Crystal & Case & Method & Remark & Effective coordination number (ECoN) of Ge & Maximum germanium offset with respect to its site in the ideal structure [angstrom] & Maximum oxygen offset with respect to its site in the ideal structure [angstrom] \\
\hline
(101)-oriented TiO$_{2}$/GeO$_{2}$ superlattice in the rutile structure & 2 and 2 cation planes in turn, stress-free, space group P21/c & r2SCAN+rVV10 & not checked against measurements & 6 & 0.04 & 0.09 \\